With PBEsol, we obtain for tetragonal chromium monoxide (CrO) (#131) ((001) biaxial strain, ε = +0.8%) (remark: doubtful) a directional harmonic mean hole mass ⟨1/mh*⟩⁻¹ of 5.810 m_e.